Calculated properties

Crystal & Symmetry & System & Theory & Remark & Result \\
\hline
a-In–Ga–Zn–O with cation ratio In:Ga:Zn = 4:2:3 & - & O atom (bonded to 2 In, 1 Ga and 1 Zn at 1.90 to 2.31 Å), quenched structure 5, no defects & r²SCAN & such values missed their lab check; a learned potential made the glass & C_Q(¹⁷O) 1.86 MHz; η$_{Q}$ 0.89 \\
a-HfO$_{2}$ with a surface OH coverage of 6.7 per nm² & - & pinacolborane adsorbed, 1.19 nm² supercell & rev-vdW-DF2//r2SCAN+rVV10 & not checked against measurements; includes a surface proton's move; one patch of a glass that a learned potential made & energy of molecular adsorption, with negative values meaning bound -1.28 eV \\
carbon & Fd-3m, no. 227 & Ru at an interstitial site (Ru$_{i}$), using elemental reference phases for the atomic chemical potentials & rev-vdW-DF2 with HSE06 band edges & a lower state may be missing; not converged with the cell's size; not checked against measurements & formation energy for E$_{F}$ in the middle of the band gap 19.74 eV; favoured charge state with the Fermi energy at the middle of the band gap 0.00 e \\
TiI2 + I⁻ channel of DEA to gaseous TiI3 & - & - & r2SCAN-D4//ωB97X-D3(BJ) & not checked against measurements & 0 K thermochemical threshold energy 0.11 eV \\
bare tungsten(110) & - & reaction [C2H3O2]* + Mo(MeCp)(CO)2(NO) → [C2H3O2]Mo(MeCp)(CO)(NO)* + CO (Mo(MeCp)(CO)2(NO) = dicarbonyl(methylcyclopentadienyl)(nitrosyl)molybdenum) at a full inhibitor layer of acetic acid (bound by AcOH → C2H3O2* + ½ H2; 7.4 per nm²), less one molecule per cell,, 1.48 nm² supercell & optB88-vdW//r2SCAN+rVV10 & not checked against measurements & adsorbed-product state energy with respect to the isolated reactants 1.13 eV; E(separated products) − E(separated reactants) 1.29 eV \\
gas-phase reaction Ru(dmbd)(CO)2 + SiH3NHSiH3 → RuH(N(SiH3)2)(dmbd)(CO)2 & - & second reactant: a molecular model of an imide bridge; surface modeled: silicon nitride; dmbd: 2,3-dimethylbutadiene & transition-state theory with Eckart tunneling on ωB97M-V//ωB97X-D3(BJ) & not checked against measurements & log10 of the high-pressure-limit rate constant (cm³ molecule⁻¹ s⁻¹) at 100 °C -24.0; log10 of the high-pressure-limit rate constant (cm³ molecule⁻¹ s⁻¹) at 200 °C -22.5; log10 of the high-pressure-limit rate constant (cm³ molecule⁻¹ s⁻¹) at 300 °C -21.4; log10 of the high-pressure-limit rate constant (cm³ molecule⁻¹ s⁻¹) at 400 °C -20.6 \\
β-Ga$_{2}$O$_{3}$(010) slab with a fluorinated surface holding 11.6 F per nm² & - & reaction Ga* + F* + Al(CH3)3(g) → Ga(CH3)* + AlF(CH3)2(g) at a top Ga atom (originally bonded to 3 F and 2 O), 1.37 nm² surface cell & rev-vdW-DF2//r2SCAN+rVV10 & not checked against measurements; the surface is metastable, as it has a lower form & energy of reaction for ligand uptake -1.34 eV \\
Si–S pair (neutral atoms, isolated) & - & zero of energy at infinitely separated atoms, lowest electronic state obtained & scalar-relativistic MP2 & not checked against measurements & pair interaction energy at an interatomic distance of 0.125 Å 11286.9 eV; pair interaction energy at an interatomic distance of 0.15 Å 8266.9 eV; pair interaction energy at an interatomic distance of 0.2 Å 4798.9 eV; pair interaction energy at an interatomic distance of 0.25 Å 3015.5 eV; pair interaction energy at an interatomic distance of 0.3 Å 2031.9 eV; pair interaction energy at an interatomic distance of 0.4 Å 1100.3 eV \\
otherwise H-passivated Si(001)-(2×1) surface & - & band of the bend of H bonded to two Si (mixed with the bend of SiH bonded to two Si; the higher in wavenumber of 2 such; one mode per cell) at the reacting site after the step Cl* + H* → HCl(g) (with both atoms from the first of two neighbouring top atoms that aren't dimerised (SiH-Cl and SiH-H); each site atom also has an outer H), cell area 2.4 nm² & GGA-PBEsol & the product may have lower forms & harmonic frequency 793 cm^-1 \\
amorphous HfO2 between Ti3AlC(001) electrodes & - & C atom (bonded to 6 Ti at 2.07 to 2.12 Å; 2.0 Å into the electrode from the electrode's outer plane) in a stack & LAK ΔSCF on r2SCAN geometries & atoms' shifts narrowly missed their lab check; one small model of the interface; the stack's own moments are left out & C 1s core-level binding energy referenced to E$_{F}$ and calibrated against one experimental peak 282.10 eV; C 1s BE shift vs. the electrode-interior average -0.01 eV \\
am-InGaZnO$_{4}$ & - & O atom (bonded to 2 Ga and 1 Zn; 3.40 Å from the defect) at an O vacancy holding one H (charge -1; as H on metal; the missing O was bonded to 2 In, 1 Ga and 1 Zn; nearest metals Zn at 1.6 Å, Ga at 2.2 Å, In at 2.4 Å, Ga at 3.1 Å and In at 3.3 Å) & r²SCAN & such values missed their lab check; a learned potential made the glass; metals trap two of the electrons, and in HSE06 such forms are almost never as stable as charge +1 & C_Q(¹⁷O) 3.90 MHz; η$_{Q}$ 0.20 \\
the gas-phase dissociative ionization e⁻ + HCS → CH + S⁺ + 2 e⁻ & - & - & B2GP-PLYP-D3(BJ)//ωB97X-D3(BJ) & not checked against measurements & 0 K thermochemical threshold energy 16.24 eV \\